crystal; system; theory; work function [eV]
Cu3Au-type VPt3; (2 1 1) face; DFT-LDA; 5.36